Ta(OEt)5 adsorbed on α-cristobalite SiO2(101) with 4.9 single silanols per nm² (not dissociated, surface concentration 0.61E14 cm-2) was studied in r2SCAN+rVV10, where its closest bonding distance of adsorbate Ta to surface O equals 2.29 angstrom, its min. d(H···O), H-bond with surface O-H as the donor equals 1.47 angstrom, its largest adsorption-induced change in Ta-O bond length equals 0.143 angstrom and its largest adsorption-induced change in C-O bond length equals 0.024 angstrom.
TaF₅ adsorbed on silicon (100)-(2×1) with one OH and one H on every dimer, the OH groups lined up on the same side of the row (not dissociated, surface concentration 0.85E14 cm-2) was studied in r2SCAN+rVV10, where its closest bonding distance of adsorbate Ta to surface O equals 2.16 angstrom, its min. d(H···F), H-bond with surface O-H as the donor equals 1.82 angstrom and its largest adsorption-induced change in Ta-F bond length equals 0.058 angstrom.
Ta(NtBu)(NEt2)3 adsorbed on amorphous Al2O3 with 7.2 OH per nm² (not dissociated, surface concentration 0.45E14 cm-2) was studied in r2SCAN+rVV10 (remark: one small patch, and a learned potential made the glass; the surface is metastable, as it has a lower form; at best metastable, as a reacted form is lower in r2SCAN+rVV10), where its closest bonding distance of adsorbate Ta to surface O equals 2.31 angstrom, its min. d(H···N), H-bond with surface O-H as the donor equals 1.61 angstrom, its largest adsorption-induced change in Ta-N bond length equals 0.069 angstrom, its largest adsorption-induced change in C-N bond length equals 0.028 angstrom and its largest change in C-C bond length on adsorption equals 0.011 angstrom.